First-principles data

When SrPd₂Bi₂ (P1̄) is calculated with r2SCAN+D3(BJ), the density of electronic states g(E) within roughly 0.4 eV on either side of the Fermi level is 0.440 states/eV per atom. When a Si atom occupying a Ti lattice site in δ′-Ti₂N (12.5% Si-doped) is calculated with HSE06, the density of electronic states g(E) within roughly 0.4 eV on either side of the Fermi level is 0.323 states/eV per atom. When a Hf atom occupying a Ta lattice site (12-fold site) in Ta₇Cu₆ (R3̄m) (site fraction 1/28) is calculated with HSE06, the density of electronic states g(E) within roughly 0.4 eV on either side of the Fermi level is 0.551 states/eV per atom. We ran LDA on a Zn atom occupying a Mg lattice site (13-fold site) in Mg₆RhAg (C2/m) (site fraction 1/24) and found that its density of electronic states g(E) within roughly 0.4 eV on either side of the Fermi level is 0.339 states/eV per atom. We ran BEEF-vdW on Ni substituting for Co (site 4 of 5) in IrCo9 (P-6m2) (2.78% Ni) and found that its density of electronic states g(E) within roughly 0.4 eV on either side of the Fermi level is 1.009 states/eV per atom, its spin polarization P close to the Fermi level is -44.10 %, its total magnetization of the cell is 58.12 μ_B and its largest single-site spin moment (m_max) is 1.668 μ_B. We ran r2SCAN+D3(BJ) on a P atom occupying a S lattice site (site 1 of 5) in ordered WVS₂.₅Se₁.₅ (P3m1) (6.67% P-doped) and found that its density of electronic states g(E) within roughly 0.4 eV on either side of the Fermi level is 0.216 states/eV per atom, its spin polarization P close to the Fermi level is -16.98 %, its total magnetization of the cell is 2.921 μ_B and its largest single-site spin moment (m_max) is 0.994 μ_B. We ran r2SCAN+D3(BJ) on ordered PdAl₀.₈₇₅Ga₀.₁₂₅ (Cmmm) (intermediate defect pair) and found that its density of electronic states g(E) within roughly 0.4 eV on either side of the Fermi level is 0.319 states/eV per atom and its defect–defect interaction energy (negative if attractive) is 0.001 eV. When TiMo (Pmmn) is calculated with r2SCAN, the density of electronic states g(E) within roughly 0.4 eV on either side of the Fermi level is 0.950 states/eV per atom. We ran HSE06 on the neutral N interstitial in ordered La₄Si₀.₅Ge₂.₅ (I4̄) (28-site supercell) (remark: doubtful: the average over energy may be far from the value at the Fermi level itself, and can even change the other way) and found that its density of electronic states g(E) within roughly 0.4 eV on either side of the Fermi level is 0.376 states/eV per atom. We ran r2SCAN on Hf₅TaC₄N₂ (P3̄m1) and found that its density of electronic states g(E) within roughly 0.4 eV on either side of the Fermi level is 0.177 states/eV per atom. When LaCoC (P4₂/mmc) is calculated with PBEsol (remark: doubtful: the k-mesh, or the interpolation on it, may be too coarse), the density of electronic states g(E) within roughly 0.4 eV on either side of the Fermi level is 0.726 states/eV per atom. When LuCuZnAs2 (P3m1) is calculated with PBEsol, the density of electronic states g(E) within roughly 0.4 eV on either side of the Fermi level is 0.110 states/eV per atom. When Sc₄Ir₂Au (R3̄m) is calculated with r2SCAN+SOC, the density of electronic states g(E) within roughly 0.4 eV on either side of the Fermi level is 0.490 states/eV per atom. We ran r2SCAN on Ge substituting for Al in MgV4AlC2 (P-6m2) (1 in 4) and found that its density of electronic states g(E) within roughly 0.4 eV on either side of the Fermi level is 0.633 states/eV per atom. When ordered MoAs₀.₇₅P₀.₂₅ (Pm) is calculated with HSEsol, the density of electronic states g(E) within roughly 0.4 eV on either side of the Fermi level is 0.398 states/eV per atom. We ran PBEsol on HfZrMoN₃ (P6₃mc) and found that its density of electronic states g(E) within roughly 0.4 eV on either side of the Fermi level is 0.455 states/eV per atom. We ran r2SCAN+SOC on a neutral Zr vacancy defect (site 2 of 3) in Zr₆NbC₇ (R3̄m) (42-site supercell) (remark: doubtful: the cell's symmetry or starting geometry may have kept it from a lower structure) and found that its density of electronic states g(E) within roughly 0.4 eV on either side of the Fermi level is 0.205 states/eV per atom. We ran WC on MgIrZn (Imma) and found that its density of electronic states g(E) within roughly 0.4 eV on either side of the Fermi level is 0.546 states/eV per atom. When a Ga atom occupying an Al lattice site in La₂Ni₄AlP₃ (P4̄m2) (site fraction 1/4) is calculated with HSE06, the density of electronic states g(E) within roughly 0.4 eV on either side of the Fermi level is 0.370 states/eV per atom. When a neutral Ru vacancy defect in MoRu₄Al₃ (P4/mmm) (32-site supercell) is calculated with OFR2, the density of electronic states g(E) within roughly 0.4 eV on either side of the Fermi level is 0.446 states/eV per atom. We ran rMS-RPBEl on a neutral C interstitial in K2NbRuO6 (Fm-3m) (30-atom cell) and found that its density of electronic states g(E) within roughly 0.4 eV on either side of the Fermi level is 0.426 states/eV per atom. When TaCu3Zn2 (P4/mmm) is calculated with SG4, the density of electronic states g(E) within roughly 0.4 eV on either side of the Fermi level is 0.415 states/eV per atom. We ran r2SCAN+D3(BJ) on a Br atom occupying a Se lattice site (next to 2 In, 1 Sb and 1 Se) in InSbSe₄ (P2/m) (site fraction 1/16) (remark: doubtful: it relaxed to a cell whose proportions differ from the given one's by over 8%) and found that its density of electronic states g(E) within roughly 0.4 eV on either side of the Fermi level is 0.220 states/eV per atom. We ran PBEsol on a Ti atom occupying a Nb lattice site in NbRh₄Al₅ (P4/mmm) (site fraction 1/4) and found that its density of electronic states g(E) within roughly 0.4 eV on either side of the Fermi level is 0.346 states/eV per atom. When a Pd atom occupying a Cu lattice site in IrCoCuSi (F4̄3m) (site fraction 1/8) is calculated with HSE06, the density of electronic states g(E) within roughly 0.4 eV on either side of the Fermi level is 0.314 states/eV per atom. When Cu substituting for Mo in α-MoB2 (P6/mmm) (25% Cu) is calculated with v2-sregTM, the density of electronic states g(E) within roughly 0.4 eV on either side of the Fermi level is 0.436 states/eV per atom. When a Bi atom occupying a Nb lattice site (site 2 of 2) in Ca₂Nb₃O₈ (C2/m) (site fraction 1/6) is calculated with PBEsol, the density of electronic states g(E) within roughly 0.4 eV on either side of the Fermi level is 0.278 states/eV per atom. When Ti2CrIr (Fm-3m) is calculated with PBEsol, the density of electronic states g(E) within roughly 0.4 eV on either side of the Fermi level is 0.892 states/eV per atom, the spin polarization P close to the Fermi level is -33.92 % and the largest single-site spin moment (m_max) is 0.784 μ_B. When a Mg atom occupying a W lattice site in MoPt2-type WPt₂ (site fraction 1/9) is calculated with HSE06, the density of electronic states g(E) within roughly 0.4 eV on either side of the Fermi level is 0.389 states/eV per atom. When a Sn atom occupying a Ni lattice site in D011 NiAl₃ (site fraction 1/8) is calculated with PBEsol, the density of electronic states g(E) within roughly 0.4 eV on either side of the Fermi level is 0.275 states/eV per atom. We ran HSE06 on a neutral Mn vacancy defect in YCuMnGe₂ (I4̄m2) (25-site supercell) and found that its density of electronic states g(E) within roughly 0.4 eV on either side of the Fermi level is 0.282 states/eV per atom, its spin polarization P close to the Fermi level is -24.71 %, its total magnetization of the cell is 16.47 μ_B and its largest single-site spin moment (m_max) is 4.046 μ_B. We ran HSE06 on a neutral Pd vacancy (site 1 of 3) in Pd5Au2Cu (Pbam) (32-atom cell) and found that its density of electronic states g(E) within roughly 0.4 eV on either side of the Fermi level is 0.609 states/eV per atom.